DFT results

formula & space group & system & theory & E$_{f}$ [eV] \\
\hline
Cu$_{6}$GeMoS$_{8}$ & No. 216 & neutral S vacancy (VS), S-rich limit & r2SCAN meta-GGA & 2.22 \\
AsKLa$_{2}$Se$_{2}$ & No. 164 & neutral Se vacancy (VSe), Se-rich limit & r2SCAN+rVV10 & 4.45 \\
Ba2NiNbO6 & R-3m & neutral O vacancy, O-rich & r2SCAN+U & -0.13 \\
HgCd5Te2Se4 & C2 & neutral Cd vacancy, Cd-rich & r2SCAN+rVV10 & 2.76 \\
As$_{4}$Mg$_{9}$Te$_{5}$Zn$_{2}$ & No. 119 & neutral Te vacancy (VTe), Te-rich limit & r2SCAN+rVV10 & 3.47 \\
AcAsSe$_{4}$Sr$_{4}$ & No. 139 & neutral Se vacancy (VSe), Se-rich limit & r2SCAN+rVV10 & 5.05 \\
chalcopyrite zinc silicon phosphide & - & neutral Zn vacancy (VZn), Zn-rich limit & r2SCAN meta-GGA & 3.59 \\
Sc4NiPd3 & Im-3m & neutral Pd vacancy, Pd-rich & r2SCAN meta-GGA & 2.10 \\
As$_{3}$BN & No. 1 & neutral N vacancy (VN), N-rich limit & r2SCAN meta-GGA & 7.70 \\
Ac$_{4}$Ti$_{3}$O$_{12}$ (actinium titanium oxide) & No. 148 & neutral O vacancy (VO), O-rich limit & r2SCAN meta-GGA & 6.23 \\
Nb$_{36}$O$_{37}$ (niobium oxide) & No. 65 & neutral O vacancy (VO), O-rich limit & r2SCAN meta-GGA & 1.67 \\
Bi$_{4}$Ti$_{9}$O$_{18}$ (bismuth titanium oxide) & No. 2 & neutral O vacancy (VO), O-rich limit & r2SCAN meta-GGA & 5.68 \\
As$_{2}$O$_{7}$W & No. 1 & neutral O vacancy (VO), O-rich limit & r2SCAN+U & 2.02 \\
Ti7NbN8 & Fm-3m & neutral N vacancy, N-rich & r2SCAN meta-GGA & 2.73 \\
NaCaLa4Pt6As6 & R-3 & neutral La vacancy, La-rich & r2SCAN meta-GGA & 5.70 \\
Sc$_{2}$TaN$_{3}$ (scandium tantalum nitride) & No. 62 & neutral N vacancy (VN), N-rich limit & r2SCAN meta-GGA & 3.34 \\
Na2Mn2Si2O7 & P21/c & neutral O vacancy, O-rich & r2SCAN+U & 5.55 \\
Th$_{3}$NiPt$_{2}$ intermetallic & No. 63 & neutral Ni vacancy (VNi), Ni-rich limit & r2SCAN meta-GGA & 1.69 \\
N$_{2}$O$_{3}$Y$_{4}$ & No. 63 & neutral N vacancy (VN), N-rich limit & r2SCAN meta-GGA & 3.63 \\
Ca$_{3}$BiI$_{3}$ (calcium bismuth iodide) & No. 221 & neutral I vacancy (VI), I-rich limit & r2SCAN+rVV10 & 3.75 \\
double perovskite strontium aluminum niobate & - & neutral O vacancy (VO), O-rich limit & HSE06 hybrid DFT & 6.60 \\
Li11Mg2Ga5Al6O24 & P1 & neutral Ga vacancy, Ga-rich & r2SCAN meta-GGA & 9.56 \\
sulvanite-type copper vanadium telluride & - & neutral Cu vacancy (Vac$_{\mathrm{Cu}}$), Cu-rich limit & r2SCAN+rVV10 & 0.81 \\
In$_{2}$Ti$_{2}$Mo$_{2}$N$_{3}$ (indium titanium molybdenum nitride) & No. 166 & neutral In vacancy (VIn), In-rich limit & r2SCAN meta-GGA & 0.65 \\